Calculated properties

formula & symmetry & method & result & experimental value \\
\hline
triclinic PbAl(OH)$_{2}$F$_{3}$ & P-1 & r2SCAN+rVV10 & density 5.58 g/cm³; energy relative to the most stable decomposition products -14 meV atom⁻¹; atomisation energy per atom 4.67 eV per atom & density 5.36 g/cm³ (artroeite, single crystal, specific gravity) \\
hexagonal TiFeGe & P-62m & r2SCAN & density 6.93 g/cm³; energy relative to the most stable decomposition products -29 meV atom⁻¹; atomisation energy per atom 4.91 eV per atom; N(E$_{F}$) 0.51 per eV per atom & - \\
monoclinic CsAgPtTe$_{2}$ & P2/m & r2SCAN & density 7.25 g/cm³; energy relative to the most stable decomposition products 60 meV atom⁻¹; atomisation energy per atom 3.36 eV per atom & - \\
monoclinic NaCu$_{2}$F$_{6}$ & C2/c & r2SCAN & density 4.39 g/cm³; energy relative to the most stable decomposition products 28 meV atom⁻¹; atomisation energy per atom 3.60 eV per atom & - \\
orthorhombic PbZrF$_{6}$ (lead hexafluorozirconate) & Ama2 & PBE & density 3.30 g/cm³; energy relative to the most stable decomposition products 31 meV atom⁻¹; atomisation energy per atom 5.24 eV per atom & PbZrF6 (Cmme): density 5.9 g/cm³ \\
monoclinic Zr$_{5}$SnBi$_{2}$ & C2/m & PBE & density 8.73 g/cm³; atomisation energy per atom 5.32 eV per atom; N(E$_{F}$) 0.70 per eV per atom & - \\
perovskite LiNiH$_{3}$ & - & r2SCAN & density 3.43 g/cm³; atomisation energy per atom 2.93 eV per atom; N(E$_{F}$) 0.139 per eV per atom & - \\
monoclinic RbTlAu$_{2}$I$_{4}$ & P2/m & r2SCAN+rVV10 & density 6.44 g/cm³; energy relative to the most stable decomposition products 72 meV atom⁻¹; atomisation energy per atom 2.66 eV per atom & - \\